## PrCr2Al20 (space group Fd-3m)
r2SCAN results
electronic DOS at the Fermi energy: 0.42 per eV per atom

## ZrTiNi (space group P4/nmm)
r2SCAN results
electronic DOS at the Fermi energy: 0.50 per eV per atom

## ScSn (space group Cmcm)
r2SCAN results
electronic DOS at the Fermi energy: 0.57 per eV per atom

## LaRhPt$_2$ (space group R$\bar{3}$m)
r2SCAN results
electronic DOS at the Fermi energy: 0.66 per eV per atom

## LiPd$_2$Pb (space group Fm$\bar{3}$m)
r2SCAN results
electronic DOS at the Fermi energy: 0.40 per eV per atom

## V$_6$MoRh$_5$ (space group P2/m)
r2SCAN results
electronic DOS at the Fermi energy: 0.74 per eV per atom

## Sr$_8$P$_5$ (space group C2/m)
r2SCAN+rVV10 results
electronic DOS at the Fermi energy: 0.15 per eV per atom

## Ca$_5$Ni$_9$P$_7$ (space group P$\bar{6}$)
r2SCAN results
electronic DOS at the Fermi energy: 0.60 per eV per atom

## Zn$_2$Ga$_{12}$Al$_5$ (space group C2/m)
r2SCAN results
electronic DOS at the Fermi energy: 0.34 per eV per atom

## BaPt$_3$Ge$_2$ (space group C2/m)
r2SCAN results
electronic DOS at the Fermi energy: 0.44 per eV per atom

## Ba3Bi2MnO9 (space group P-3m1)
r2SCAN+U results
electronic DOS at the Fermi energy: 0.074 per eV per atom

## MnCoIrSn (space group F$\bar{4}$3m)
r2SCAN results
electronic DOS at the Fermi energy: 0.29 per eV per atom

## Sc$_2$Cr$_4$Ge$_3$C$_3$ (space group C2/c)
r2SCAN results
electronic DOS at the Fermi energy: 0.29 per eV per atom

## Y5Tl4In (space group P4/mmm)
r2SCAN results
electronic DOS at the Fermi energy: 0.62 per eV per atom

## Zr$_5$SnSb$_2$ (space group I4/mcm)
r2SCAN results
electronic DOS at the Fermi energy: 0.78 per eV per atom

## Ag$_4$Au$_7$Ge (space group P$\bar{1}$)
r2SCAN results
electronic DOS at the Fermi energy: 0.29 per eV per atom